Task: estimate the r2SCAN result for a Zn atom (bonded to 4 O; 3.44 Å from the defect) at an O vacancy (charge +2; the missing O was bonded to 2 In and 1 Zn; nearest metals In at 2.1 Å, Zn at 2.2 Å, In at 2.3 Å, Zn at 2.6 Å and Zn at 3.2 Å) in In-Zn-O in the amorphous phase (In:Zn at. ratio 1:2) (remark: such values missed their lab check; a learned potential made the glass).
Answer: ⁶⁷Zn quadrupole coupling C_Q (eQV_zz/h) 23.3 MHz and η (EFG) 0.49

Task: estimate the LAK on r2SCAN geometries result for a Zn atom (bonded to 3 O; to 4 O without the defect; 2.45 Å from the defect) at an O vacancy with one H 2.6 Å away (charge -1; as H on metal; the missing O was bonded to 2 In and 2 Zn; the metals nearest to the vacant site are Zn at 1.6 Å, In at 1.9 Å, In at 2.1 Å, Zn at 2.5 Å and Zn at 3.5 Å) in amorphous phase of In-Ga-Zn-O with 2:1:1 cation stoichiometry (remark: such values missed their lab check; a learned potential made the glass; metals trap two of the electrons, and in HSE06 such forms are almost never as stable as charge +1).
Answer: ⁶⁷Zn quadrupole coupling C_Q (eQV_zz/h) 55.6 MHz